Computed values

At the rev-vdW-DF2 level, CHOH adsorbed on Ir(111) precovered with 1.9 hfac per nm² (1.61 nm² cell, hfac: hexafluoroacetylacetonate) (remark: this method missed its lab check on clean surfaces) shows an E_form (ref. CH₄(g), H₂O(g), H₂(g)) of 0.87 eV.
At the r²SCAN+rVV10//rev-vdW-DF2 level, atomic H adsorbed on Ru(10-15) precovered with 5.9 CO per nm² (1.69 nm² cell) (remark: the same calculation in rev-vdW-DF2 missed its lab check on clean surfaces) shows a H₂(g)-referenced formation energy of -0.73 eV.
According to r2SCAN, interstitial H near the interface of nitrided SiO2 on 4H-SiC(11-20) (6.8 Å into the 4H-SiC from interface 2, bonded to 1 C at charge +1, bonded to 4 Si at charge -1, Fermi level at the VBM of 4H-SiC, against H2 molecules) (remark: one site in one model; its depth differs with its charge; not checked against measurements) has a formation energy, charge state -1 of 3.83 eV.
According to rev-vdW-DF2, CHCHCCH on Al-terminated NiAl(100) (remark: this method missed its lab check) has an E_f (vs. CH₄(g), H₂(g)) of 3.65 eV.